r²SCAN predicts that CoRhAs2 (P21/m, no. 11) has a heat of formation of -0.36 eV/atom.

r²SCAN gives LaNiRhSbP (P4/nmm, no. 129) a heat of formation of -0.93 eV/atom.

r²SCAN+U predicts that CaNi2O3(O2) (Pmmn) has a heat of formation of -1.35 eV/atom.

r²SCAN predicts that MnPt9Sb2 (P4/mmm) has a heat of formation of -0.29 eV/atom.

r²SCAN gives Sc2PtSi2 (C2/m, no. 12) a heat of formation of -1.09 eV/atom.

r²SCAN predicts that SrCu2Zn3 (Cmcm, no. 63) has a heat of formation of -0.21 eV/atom.

r²SCAN+rVV10 predicts that PrNdCl3 (C2/m, no. 12) has a heat of formation of -2.23 eV/atom.

r²SCAN gives TiP2 (titanium diphosphide) (P4/nmm, no. 129) a heat of formation of -0.84 eV/atom.

r²SCAN gives V2Ni5Ru (Pbam) a heat of formation of -0.20 eV/atom.

r²SCAN predicts that ScCo4Pd (F-43m) has a heat of formation of -0.21 eV/atom.

r²SCAN gives Ta2V3W6 (C2/m, no. 12) a heat of formation of -0.05 eV/atom.

r²SCAN gives FrZnH3 (P21/c, no. 14) a heat of formation of -0.21 eV/atom.

r²SCAN+rVV10 gives PtPS (Pbcn, no. 60) a heat of formation of -0.61 eV/atom.

r²SCAN gives La2Ni4ZnSb3 (P-4m2) a heat of formation of -0.71 eV/atom.

r²SCAN predicts that HfTi2Al (Cmcm, no. 63) has a heat of formation of -0.27 eV/atom.

r²SCAN gives NbPd4Cu5 (P-1) a heat of formation of -0.15 eV/atom.

r²SCAN+rVV10 predicts that K2CuMnSe4 (Fddd) has a heat of formation of -0.83 eV/atom.

r²SCAN gives Ni3Cu (Pnma, no. 62) a heat of formation of 0.06 eV/atom.

r²SCAN gives Ni5ZnAl4 (P4/mmm, no. 123) a heat of formation of -0.59 eV/atom.

r²SCAN gives Zr2Au2Ga3 (Cmcm, no. 63) a heat of formation of -0.51 eV/atom.

r²SCAN+U gives Na3Ce2(CO3)4F (P63/mmc, no. 194) a heat of formation of -2.44 eV/atom.

r²SCAN predicts that MoNi4Cu2 (Cmmm, no. 65) has a heat of formation of 0.07 eV/atom.

r²SCAN predicts that TaAuZn (P4/nmm, no. 129) has a heat of formation of -0.12 eV/atom.

r²SCAN predicts that Y8PSe4S3 (R-3m, no. 166) has a heat of formation of -2.13 eV/atom.